DFT results

the gas-phase protolysis GaF3 + N2H4 → Ga(NH2NH)F2 + HF by collision-limit rate theory on ωB97M-V//ωB97X-D3(BJ) (remark: this method missed its lab check on rates; no saddle was found, and the real rate may be far lower; the pair may be trapped as a complex) => log10 of an upper limit on the reaction probability per collision at 100 °C in the high-pressure limit -4.4, log10 of an upper limit on the reaction probability per collision at 200 °C in the high-pressure limit -3.5, log10 of an upper limit on the reaction probability per collision at 300 °C in the high-pressure limit -2.9, log10 of an upper limit on the reaction probability per collision at 400 °C in the high-pressure limit -2.4
gas-phase formation of TaH(CH3)3Cl and AlH2Cl from Ta(CH3)3Cl2 and AlH3 via ligand exchange by collision-limit rate theory on ωB97M-V//ωB97X-D3(BJ) (remark: not checked against measurements; no saddle was found, and the real rate may be far lower) => log10 of an upper limit on the reaction probability per collision at 100 °C in the high-pressure limit -1.2, log10 of an upper limit on the reaction probability per collision at 200 °C in the high-pressure limit -0.7, log10 of an upper limit on the reaction probability per collision at 300 °C in the high-pressure limit -0.4, log10 of an upper limit on the reaction probability per collision at 400 °C in the high-pressure limit -0.2